{"compound": "LaP7", "space_group": "P21/c, monoclinic", "system": "(011)-oriented surface, terminated by half a layer of P, with 2 P and LaP2 beneath, from the bulk band edges", "method": "HSE06", "IP [eV]": 5.70}
{"compound": "YPS", "space_group": "Pnma, orthorhombic", "system": "vacant S site (Va(S)), 4c position, (x, y, z) = (0.49, 0.25, 0.69)", "method": "DD-RSH-CAM", "remark": "further charges may be stable", "ε(2+/+) − Ev [eV]": 0.74, "Ec − ε(2+/+) [eV]": 0.13}